DFT results

When Ba2Sr2SeTe3 in Cmmm is calculated with DFT (r2SCAN), the average distance from Sr to its 6 nearest neighbors is 3.397 Å.
When SrCaGeS4 in Fdd2 is calculated with hybrid DFT (HSE06), the average distance from Sr to its 6 nearest neighbors is 3.021 Å.